Task: estimate the DFT (PBEsol) result for Sn3Tl3Sr2BaH3 (space group R3).
Answer: ΔH_f -0.34 eV/atom

Q: What does optB88-vdW give for W2YSi2C (space group P4/mmm) (remark: doubtful: it includes the strain energy of another functional's geometry)?
A: The ΔH_f is -0.34 eV/atom.

Task: estimate the rev-vdW-DF2 result for TaW (space group Pmm2) (remark: doubtful: it includes the strain energy of another functional's geometry).
Answer: ΔH_f 0.07 eV/atom

Task: estimate the r2SCAN+SOC result for ZrTa2C3 (space group P4/nmm).
Answer: ΔH_f -0.84 eV/atom

Task: estimate the hybrid DFT (HSE06) result for ZnCdMg2O4 (space group Cm).
Answer: ΔH_f -1.97 eV/atom

Q: What does RPA@r2SCAN give for Ca2YAuO6 (space group Fm-3m)?
A: The ΔH_f is -2.08 eV/atom.

Q: What does DFT (LDA) give for SnCd3Te4 (space group I-42m)?
A: The ΔH_f is -0.21 eV/atom.

Task: estimate the hybrid DFT (HSE06) result for Ca4PAsI2 (space group P2/m).
Answer: ΔH_f -1.57 eV/atom